Calculated properties

## ditungsten nitride (No. 141), vanadium interstitial defect
r2SCAN meta-GGA results
remark: not checked against measurements; the host's order may not be its lowest; the ideal crystal is unstable in this method
solution energy of V relative to bulk V: 6.15 eV

## ordered In0.25Al0.75P (No. 215), Se_P, ordered compound, μi set to the pure elements
HSE06 hybrid DFT results
remark: not checked against measurements
formation energy with the Fermi level at midgap: -0.34 eV
stable charge state q at midgap EF: 1 e
E_f(q = +1, EF = E_VBM): -1.54 eV

## SiH2OC(CH3)(CHC(CH3)(O)) on Ir(100)
rev-vdW-DF2 results
shortest adsorbate-to-substrate C–Ir bond distance: 2.10 Å
shortest adsorbate-to-substrate O–Ir bond distance: 2.00 Å
shortest adsorbate-to-substrate Si–Ir bond distance: 2.35 Å
maximum C-C bond length within the adsorbate: 1.52 Å
maximum C-O bond length within the adsorbate: 1.42 Å
r(O–Si) within the adsorbate: 1.78 Å

## a-InZnO (In:Zn = 2:1), Zn atom (bonded to 4 O; 3.37 Å from the defect) at an O vacancy (charge +2; the missing O was bonded to 4 In; nearest metals In at 2.3 Å, In at 2.4 Å, In at 2.5 Å, In at 2.8 Å and Zn at 3.4 Å)
r2SCAN meta-GGA results
remark: not checked against measurements; a learned potential made the glass; without the cell's charged background, about 0.2 eV higher per unit of positive charge; with the core hole its sign may differ
initial-state contribution to the Zn 1s binding energy shift from the average over Zn atoms in the defect-free film: 0.02 eV
change in the atom's initial-state Zn 1s binding energy on introducing the defect: 0.17 eV